First-principles data

Calculations on Sr$_2$AgAuBi$_2$ [P$\bar{4}$m2] (+2% uniaxial strain along [100], other dimensions held) with v2-sregTM yield a density of states within about 0.2 eV of the Fermi level of 0.089 states/eV per atom. With WC, we obtain for Cd$_3$Hg$_2$S$_4$Te [Imm2] (remark: doubtful: it includes the strain energy of another functional's geometry) an energy of formation of -0.49 eV per atom.